Calculated properties

hexagonal potassium gold hafnium oxide (K5Au3Hf4O12) (space group No. 189) by r²SCAN => mass density 7.60 g/cm³, decomposition energy ΔEd (compound minus competing phases) 47 meV per atom, cohesive energy 5.54 eV/atom